Calculated properties

With HSEsol, we obtain for a sheet of W2MoTe6 an E_vac − E_CBM of 3.5 eV.